DFT results

Formula, Space group, Functional, Remark, Formation energy [eV per atom]
B₃NP₂, Imm2, LDA, doubtful: it includes the strain energy of another functional's geometry, -0.48